Simulation summary

Calculations on the reaction O-H* + HfCp(NMe2)3 → O-Hf(C5H5)(NMe2)2* + HNMe2 (HfCp(NMe2)3 = (cyclopentadienyl)tris(dimethylamido)hafnium) at a full inhibitor layer of 1-octanethiol (bound by OctSH + OH* → C8H17S* + H2O; 4.2 per nm²), less one molecule per cell, on amorphous HfO2 with 6.7×10¹⁴ OH/cm² (supercell area of 1.19 nm²) with r2SCAN+rVV10 (remark: not checked against measurements; a surface atom is drawn up, over an unknown barrier; one patch of a glass that a learned potential made; the top may be a constrained point on the way into the layer) yield an apparent barrier (transition state vs. separated reactants) of 1.34 eV and a ΔE‡ shift of the TS level by the inhibitor (inhibited − uninhibited, best site on each) of 3.07 eV.